With transition-state theory on r2SCAN+rVV10, we obtain for the reaction [C4H9S]* + Y(MeCp)3 → MeCp* + [C4H9S]Y(MeCp)2 (Y(MeCp)3 = tris(methylcyclopentadienyl)yttrium) at a full inhibitor layer of butanethiol (bound by BuSH + OH* → C4H9S* + H2O; 3.3 per nm²) on amorphous HfO2 with 6.7 OH per nm² (1.19 nm² cell, gas at 10 Pa) (remark: not checked against measurements; crowded by its periodic images; from a constrained structure, not a true saddle; one patch of a glass that a learned potential made; with estimated vibrations) a Arrhenius activation energy of the reaction from the adsorbed state (250 °C) of 1.19 eV, a log10 of the prefactor of the reaction from the adsorbed state in s⁻¹ (250 °C) of 11.1 and a log10 of the rate constant of the reaction from the adsorbed state in s⁻¹ (250 °C) of -0.3.

Calculations on HfCl4 adsorbed on a full inhibitor layer of (3-aminopropyl)triethoxysilane (bound by APTES → SiC7H18NO2* + C2H5O*; 1.3 per nm²) on W (110), bare (1.48 nm² cell) with r2SCAN+rVV10 (remark: not checked against measurements; the adsorbed precursor has a lower state, perhaps behind a barrier; the reference layer relaxed to a lower form) yield a molecular adsorption energy (negative if bound) of -0.50 eV.

With ωB97M-V//r2SCAN+rVV10, we obtain for the reaction [C2H3O2]* + RuCpEt(CO)2 → [C2H3O2]Ru(C5H5)Et(CO)* + CO (RuCpEt(CO)2 = dicarbonyl(cyclopentadienyl)(ethyl)ruthenium) at a full inhibitor layer of acetic acid (bound by AcOH + OH* → C2H3O2* + H2O; 3.4 per nm²) on amorphous SiO2 with 4.1 OH per nm² (1.45 nm² cell) (remark: not checked against measurements; one patch of a glass that a learned potential made; the slab has a lower form) a reaction energy (from the separated reactants to the adsorbed products) of 0.63 eV and a reaction energy (from the separated reactants to the separated products) of 0.85 eV.

Calculations on the reaction [CH3O3S]* + MoCl5 → Cl* + [CH3O3S]MoCl4* at a full inhibitor layer of methanesulfonic acid (bound by MeSO3H → CH3SO3* + ½ H2; 5.6 per nm²) on clean TiN(100) surface (1.78 nm² cell, gas at 10 Pa) with transition-state theory on optB88-vdW//r2SCAN+rVV10 (remark: not checked against measurements; from a constrained structure, not a true saddle; with estimated vibrations) yield a log10 of the reaction probability per collision (400 °C) of -34.2.

Calculations on the reaction HfCp2Me2 → C12H15Hf* + H* (by C-H scission; HfCp2Me2 = bis(cyclopentadienyl)dimethylhafnium) at a full inhibitor layer of butanal (bound by butanal → C4H7O* + ½ H2; 3.8 per nm²), less one molecule per cell, on Ru (0001), bare (1.57 nm² cell, gas at 10 Pa) with transition-state theory on rev-vdW-DF2//r2SCAN+rVV10 (remark: not checked against measurements; an unconfirmed saddle; assumes that the H is carried off; with estimated vibrations) yield a log10 of the net rate per site in s⁻¹, ignoring competing reactions (150 °C) of 3.9, a log10 of the net rate per site in s⁻¹, ignoring competing reactions (250 °C) of 2.8 and a log10 of the net rate per site in s⁻¹, ignoring competing reactions (350 °C) of 1.8.